First-principles data

[DFT (PBEsol)] SbInNi₂O₆ (space group R3), +2% biaxial strain in the (0001) plane: magnetic moment per atom = 0.00 μ_B/atom
[DFT (PBEsol)] In2AlP2As (space group I-4m2): bulk elastic modulus = 69 GPa